{"formula": "WAlO4", "sg": "C2/m, monoclinic", "case": "(001) in-plane biaxial strain of -1.2%", "xc": "GLLB-SC", "remark": "doubtful", "hole effective mass (harmonic mean over directions) [m₀]": 6.226}
{"formula": "Ti2Pt3S4Se6", "sg": "P3m1, trigonal", "case": "external pressure of 2 GPa", "xc": "r²SCAN+D3(BJ)", "density of states within about 0.4 eV of the Fermi energy [states/eV per atom]": 0.299}
{"formula": "Ru3Cu2Co7", "sg": "P3m1", "xc": "BEEF-vdW", "magnetization M [Bohr magnetons per atom]": 0.83}
{"formula": "Ac4SiGeI4", "sg": "P2/m", "case": "+2.4% biaxial strain in the (001) plane", "xc": "B1WC", "calculated lowest direct bandgap [eV]": 1.135}
{"formula": "Ru3Pd3Al5Ge", "sg": "Cmm2, orthorhombic", "xc": "PBEsol", "cell volume per atom [Å³/atom]": 13.6}
{"formula": "ZrTiPd2Si2", "sg": "R3m", "xc": "PET-OMat-S (machine-learned potential)", "cell volume per atom [Å³/atom]": 17.9}
{"formula": "TiCo2B4", "sg": "Immm, orthorhombic", "xc": "WC", "density of states within about 0.2 eV of the Fermi energy [states/eV per atom]": 0.447}
{"formula": "Ba3SrRh2O9", "sg": "P-3m1, trigonal", "case": "external pressure of 3 GPa", "xc": "HSE06", "magnetization M [Bohr magnetons per atom]": 0.27}
{"formula": "Cs2ScAgF6", "sg": "Fm-3m", "xc": "DD-r²SCANH", "calculated lowest direct bandgap [eV]": 8.337}
{"formula": "Sn3As2Se6", "sg": "P-31m, trigonal", "xc": "PBEsol", "formation energy per atom [eV/atom]": -0.22}
{"formula": "Mg2In4AlZnSn4", "sg": "I222, orthorhombic", "case": "(010) in-plane biaxial strain of -1.5%", "xc": "LDA", "density of states within about 0.4 eV of the Fermi energy [states/eV per atom]": 0.376}
{"formula": "wurtzite-stannite Cu2CdSiS4", "case": "external pressure of 7.5 GPa", "xc": "HSE12", "absorption edge at α = 10 μm⁻¹ [eV]": 4.362, "power reflection coefficient at 589 nm [%]": 18.95, "index of refraction n for 589 nm light": 2.542, "optical constant k at λ = 589 nm": 0.000, "index of refraction n for 193 nm light": 2.570, "optical constant k at λ = 193 nm": 1.359}
{"formula": "C4H12CuN2O4", "sg": "P21/c, monoclinic", "case": "external pressure of 0.5 GPa", "xc": "r²SCAN", "hole effective mass (harmonic mean over directions) [m₀]": 4.859, "maximum local spin moment [μB]": 0.621}
{"formula": "Gd4SnPTe2", "sg": "P2/m, monoclinic", "xc": "SevenNet-0 (machine-learned potential)", "minimum optical phonon frequency ω_min at the Γ point (imaginary modes negative) [cm-1]": 45.11}
{"formula": "TiCo2Si6", "sg": "P-3m1", "case": "-2% biaxial strain in the (11-20) plane", "xc": "TM", "density of states within about 0.2 eV of the Fermi energy [states/eV per atom]": 0.355}
{"formula": "Zr2IrNi3", "sg": "R-3m, rhombohedral", "xc": "r²SCAN", "formation energy per atom [eV/atom]": -0.57}
{"formula": "La2MnZnAs2S2", "sg": "P-4m2, tetragonal", "case": "+1% (100) biaxial strain, out-of-plane dimension fixed", "xc": "PBEsol", "average nearest-neighbor distance [Å]": 2.663, "shortest La nearest-neighbour distance [Å]": 2.748, "longest La bond length in the first coordination shell [Å]": 2.750}
{"formula": "TiNiB", "sg": "P-3m1, trigonal", "case": "same cell size and shape as TiAuB", "xc": "LDA", "density of states within about 0.2 eV of the Fermi energy [states/eV per atom]": 0.707}
{"formula": "Zn4P6N12S", "sg": "I-43m, cubic", "case": "-3% uniaxial strain parallel to [111]", "xc": "HSE06", "calculated lowest direct bandgap [eV]": 5.950}
{"formula": "Ga4B3N7", "sg": "R3, rhombohedral", "xc": "MVS", "calculated VBM–CBM gap [eV]": 3.85}
{"formula": "Rb3MnO4", "sg": "I-42m, tetragonal", "xc": "PBEsol+SOC", "magnetization M [Bohr magnetons per atom]": 0.25}
{"formula": "Hf3TiTa4Si4", "sg": "Amm2", "xc": "r²SCAN", "lattice parameter a [Å]": 5.384, "lattice constant b [Å]": 5.383, "lattice parameter c [Å]": 14.44, "volumetric mass density [g/cm3]": 11.26, "average nearest-neighbor distance [Å]": 2.699, "shortest Hf nearest-neighbour distance [Å]": 2.698}
{"formula": "Sc5IrIn4", "sg": "P4/mmm, tetragonal", "case": "(001) in-plane biaxial strain of -1%", "xc": "WC", "calculated VBM–CBM gap [eV]": 0.00}
{"formula": "Mg2NiCu", "sg": "Fm-3m", "xc": "r²SCAN-L", "density of states within about 0.2 eV of the Fermi energy [states/eV per atom]": 0.428, "average band velocity magnitude at EF [10⁵ m/s]": 7.683}
{"formula": "V3Pd2Pt", "sg": "P4/mmm", "xc": "HSE06", "density of states within about 0.2 eV of the Fermi energy [states/eV per atom]": 0.525}
{"formula": "AgCd2GaTe4", "sg": "Pm, monoclinic", "xc": "r²SCAN", "formation energy per atom [eV/atom]": -0.39}
{"formula": "LiAgAl2Sn2Se8", "sg": "Imm2, orthorhombic", "case": "+1.5% uniaxial strain parallel to [001]", "xc": "r²SCAN+rVV10", "total energy per atom referenced to zero strain [meV/atom]": 0.618, "axial stress under uniaxial loading (tensile positive) [GPa]": 0.580}
{"formula": "Pd2CuAuZn", "sg": "Cmcm, orthorhombic", "case": "same cell size and shape as Pd2AgAuZn", "xc": "vdW-DF-C09", "density of states within about 0.2 eV of the Fermi energy [states/eV per atom]": 0.300}
{"formula": "KAg3ZnC6N6", "sg": "P312, trigonal", "xc": "PBEsol", "remark": "doubtful: it relaxed to a cell whose proportions differ from the given one's by over 8%", "formation energy per atom [eV/atom]": 0.26}
{"formula": "Pt5Ni4Co", "sg": "P4/mmm, tetragonal", "xc": "r²SCAN+rVV10", "magnetization M [Bohr magnetons per atom]": 0.74}
{"formula": "Ti2TaVN2", "sg": "P4mm", "xc": "PBEsol", "bulk modulus B0 [GPa]": 239}
{"formula": "K2HgSnS4", "sg": "C2, monoclinic", "xc": "MACE-MPA-0 (machine-learned potential)", "minimum optical phonon frequency ω_min at the Γ point (imaginary modes negative) [cm-1]": 47.69}